Calculated properties

According to HSE06 hybrid DFT, the hexagonal SnPdLa (10-10) surface (P-62m, no. 189) (6.6 Å film) (remark: doubtful: it includes the strain energy of another functional's geometry) has a surface energy σ of 1.1 J/m^2.

According to DFT-LDA, the hexagonal VGe2 (11-20) surface (P6_222, no. 180) (8.7 Å film) (remark: doubtful: it includes the strain energy of another functional's geometry) has a surface energy σ of 1.6 J/m^2.

According to vdW-DF-C09, the tetragonal Co3Ti2Y (110) surface (P4/mmm, no. 123) (4.2 Å film) (remark: doubtful: it includes the strain energy of another functional's geometry) has a surface energy σ of 2.0 J/m^2.

According to vdW-DF-cx, the tetragonal PdLaGeN (100) surface (P4/nmm, no. 129) (7.9 Å film) (remark: doubtful: it includes the strain energy of another functional's geometry) has a surface energy σ of 1.3 J/m^2.

According to DFT (PBEsol), the monoclinic Pb3Li8 (110) surface (C2/m, no. 12) (4.0 Å film) has a surface energy σ of 0.6 J/m^2.

At the WC level, the monoclinic V5TaC4 (100) surface (C2/m, no. 12) (6.1 Å film) (remark: doubtful: it includes the strain energy of another functional's geometry) shows a surface energy σ of 2.7 J/m^2.

At the r2SCAN meta-GGA level, the cubic CoMnVSi (110) surface (F-43m, no. 216) (5.9 Å film) (remark: doubtful: it includes the strain energy of another functional's geometry) shows a surface energy σ of 2.5 J/m^2.

At the PET-OMat-S (machine-learned potential) level, the monoclinic BaTeSe2 (001) surface (C2/c, no. 15) (3.6 Å film) shows a surface energy σ of 0.2 J/m^2.

At the PET-MAD-S 1.6 (machine-learned potential) level, the rhombohedral Nb2TaHfC4 (11-20) surface (R3m, no. 160) (7.9 Å film) shows a surface energy σ of 3.6 J/m^2.

At the DFT (PBEsol) level, the trigonal CuNaBrI (11-20) surface (P3m1, no. 156) (4.3 Å film) shows a surface energy σ of 0.1 J/m^2.

According to HISS+SOC, the (10-11) surface of Hf2CN4 (P-3m1) (5.7 Å film) (remark: doubtful: it includes the strain energy of another functional's geometry) has a surface energy σ of 1.0 J/m^2.

At the DFT (PBEsol) level, the rhombohedral Ag2Au2Mg3 (11-20) surface (R-3m, no. 166) (9.2 Å film) shows a surface energy σ of 1.0 J/m^2.

At the SevenNet-l3i5+D3(BJ) (machine-learned potential) level, the monoclinic ordered Ge0.5Si0.5O2 (001) surface (P2_1/c, no. 14) (4.7 Å film) shows a surface energy σ of 1.2 J/m^2.

According to DFT (PBEsol), the monoclinic Ag2ThBa2Se5 (100) surface (C2/m, no. 12) (12.7 Å film) has a surface energy σ of 0.4 J/m^2.

According to DFT-LDA, the monoclinic VNb2Se4 (010) surface (C2/m, no. 12) (5.2 Å film) (remark: not the ground state; doubtful: it includes the strain energy of another functional's geometry) has a surface energy σ of 1.0 J/m^2.

According to r²SCAN+rVV10, the monoclinic CuAuSeS3 (001) surface (P2_1/m, no. 11) (22.9 Å film) has a surface energy σ of 0.4 J/m^2.

According to MACE-MPA-0 (machine-learned potential), the (100) surface of KNaGdTaO5 (P4/nmm) (8.5 Å film) has a surface energy σ of 0.7 J/m^2.

At the EAM (force field) level, the (10-10) surface of Ti3Co2Al3 (P-62m) (5.8 Å film) shows a surface energy σ of 1.5 J/m^2.

At the PET-OMAD-S (machine-learned potential) level, the (010) surface of Ti3Cu2Al4 (C2/m) (8.5 Å film) shows a surface energy σ of 1.8 J/m^2.

According to HISS, the tetragonal MnPdSrGe2 (100) surface (I-4m2, no. 119) (8.5 Å film) (remark: doubtful: it includes the strain energy of another functional's geometry) has a surface energy σ of 1.1 J/m^2.

According to PBEsol+D3(BJ), the hexagonal SrTe (10-10) surface (P6_3/mmc, no. 194) (15.9 Å film) has a surface energy σ of 0.8 J/m^2.

According to HSE06 hybrid DFT, the triclinic Cu2Au13 (110) surface (P-1, no. 2) (7.9 Å film) (remark: doubtful: it includes the strain energy of another functional's geometry) has a surface energy σ of 1.0 J/m^2.

At the SCAN+rVV10 level, the tetragonal ordered PbS0.8Se0.2 (100) surface (I4/m, no. 87) (9.4 Å film) (remark: doubtful: it includes the strain energy of another functional's geometry) shows a surface energy σ of 0.4 J/m^2.

At the r²SCAN+SOC level, the tetragonal RuWV4 (110) surface (P4/mmm, no. 123) (8.4 Å film) (remark: doubtful: it includes the strain energy of another functional's geometry) shows a surface energy σ of 3.1 J/m^2.